r2SCAN run on A-type La2O3, Ge–vacancy complex (Ge_La–Vac_O), charge -1, on the O site with 4 La at 2.37 to 2.45 Å, atom: O with 3 La at 2.29 to 2.33 Å, 3.3 Å from the defect finished: ground-state Bader charge of O = -1.34 e, Bader charge difference Δq of O (defective minus pristine crystal) = 0.03 e
r2SCAN run on monoclinic Ga2O3, Hf–Zn complex (Hf_Ga–Zn_Ga), defect charge 0, Ga site with CN = 6, host d(Ga–O) = 1.94–2.07 Å finished: net atomic charge from Bader analysis for one O atom 1.3 Å from the center of the defect = -1.29 e, net atomic charge from Bader analysis for one O atom 1.6 Å from the center of the defect = -1.32 e, net atomic charge from Bader analysis for one O atom 2.4 Å from the center of the defect = -1.29 e, net atomic charge from Bader analysis for one O atom 2.5 Å from the center of the defect = -1.30 e, net atomic charge from Bader analysis for one O atom 2.6 Å from the center of the defect = -1.31 e, net atomic charge from Bader analysis for one O atom 2.7 Å from the center of the defect = -1.34 e
r2SCAN run on monoclinic HfO2 [P21/c], Sr on Hf's site next to interstitial Cu, charge -1 finished: net atomic charge from Bader analysis for one O atom 3.7 Å from the center of the defect = -1.34 e, net atomic charge from Bader analysis for one O atom 3.8 Å from the center of the defect = -1.37 e, net atomic charge from Bader analysis for one O atom 4.3 Å from the center of the defect = -1.35 e
r2SCAN run on monoclinic ZrO2 [P21/c], Ti on Zr's site next to interstitial O, charge -2 finished: net atomic charge from Bader analysis for one O atom 2.3 Å from the center of the defect = -1.32 e, net atomic charge from Bader analysis for one O atom 2.9 Å from the center of the defect = -1.29 e, net atomic charge from Bader analysis for one O atom 3.0 Å from the center of the defect = -1.19 e, net atomic charge from Bader analysis for one O atom 3.2 Å from the center of the defect = -1.36 e, mean Bader charge on 2 O atoms at 3.4 Å from the defect centre = -1.34 e, net atomic charge from Bader analysis for one O atom 3.6 Å from the center of the defect = -1.33 e